Calculated properties

crystal & system & theory & remark & 2D density of Sc(film)···Ti(electrode) close contacts [per nm²] & shortest contact distance between film Sc and electrode Ti atoms [Å] & mean interfacial bond length between film Sc and electrode Ti [Å] \\
\hline
wurtzite Al$_{0.67}$Sc$_{0.33}$N(0001) thin-film capacitor with its top and bottom Pt(111) electrodes shorted together & 8 cation planes thick, ordered alloy with zigzag chains of the rarer cation, fcc Pt strained to fit the film, abrupt single-domain model, with Ti in place of the metal of the electrode's first plane at its top interface, polarized toward the top interface, at the interface that the polarization points toward & r2SCAN+rVV10 & not checked against measurements; an electrode reconstructed & 25.3 & 2.81 & 3.49 \\